Task: estimate the DFT (r2SCAN) result for an extra Co atom in amorphous SiOₓ with x = 1.5 (charge +1, mean over cells' lowest sites) (remark: this method missed its lab check; the glass is a bond-switching model).
Answer: d<sub>min</sub>(Co–X), X = any neighbouring atom 2.09 Å